Hf5 N6 Ti1 (R32), neutral hafnium monovacancy (V_Hf) (site 2 of 2), 48-atom cell, μ_i = μ_i(pure element); vdW-DF2 (remark: doubtful: it includes the strain energy of another functional's geometry); ΔE_f: 2.6 eV
Y3Ag2Al (P-3m1), neutral Al-on-Y antisite (next to 5 Ag, 3 Al and 6 Y), 36-atom cell, from the pure elements; PET-MAD-S 1.6 (machine-learned potential); ΔE_f: 1.0 eV
Ni5 Sn5 Ta4 (I-4), neutral tin monovacancy (V_Sn) (9-fold site), 28-atom cell, μ_i = μ_i(pure element); vdW-DF3-opt2 (remark: doubtful: it includes the strain energy of another functional's geometry); ΔE_f: 4.6 eV
Ge4 Pd3 Rh1 Y2 (P-4m2), neutral palladium monovacancy (V_Pd) (4-fold site), 40-atom cell, μ_i = μ_i(pure element); SevenNet-0 (machine-learned potential); ΔE_f: 1.4 eV
Cd5 Se2 Te6 Zn3 (R3m), neutral cadmium monovacancy (V_Cd) (site 1 of 5), 48-atom cell, μ_i = μ_i(pure element); r²SCAN; ΔE_f: 2.4 eV
Mg5 Pt1 Zn4 (P4/mmm), neutral platinum antisite on the zinc site (Pt_Zn) (8-fold site), 40-atom cell, μ_i = μ_i(pure element); PET-OMat-S (machine-learned potential) (remark: doubtful: it relaxed to a cell whose proportions differ from the given one's by over 8%); ΔE_f: -1.8 eV
Ag1 Sn5 Sr2 (I4mm), neutral hydrogen interstitial defect (H_i), 32-atom cell, μ_i = μ_i(pure element); r²SCAN+D3(BJ) (remark: doubtful: it includes the strain energy of another functional's geometry); ΔE_f: 0.0 eV
ThAsS (P4/nmm), neutral S vacancy, 24-atom cell, from the pure elements; GGA-PBEsol; ΔE_f: 4.6 eV